Calculated properties

YNi4Sn (space group F-43m), (100) surface, no spin | r²SCAN | workfunction: 3.3 eV
MgIr2PtGe2 (space group Pnma) | r²SCAN | volume: 16 Å3/atom
WPt4(110) (space group I4/m) | r²SCAN | workfunction: 5.0 eV
V2SiO4 (space group Fd-3m) | r2SCAN+U | shear modulus: 109 GPa | E-modulus: 278 GPa